DFT results

- a-HfO2 slab with 6.7 surface OH per nm², trimethylgallium adsorbed on a full inhibitor layer of butanethiol (bound by BuSH + OH* → C4H9S* + H2O; 3.3 per nm²), less one molecule per cell,, 1.19 nm² supercell: r²SCAN+rVV10 (remark: one patch of a glass that a learned potential made) shortest Ga–O distance between the molecule and the surface (Ga in the molecule, O in the surface) 2.12 Å, z-position of the precursor Ga relative to the top heavy atom of the undisturbed layer 0.0 Å, total Bader charge of the adsorbed molecule -0.05 e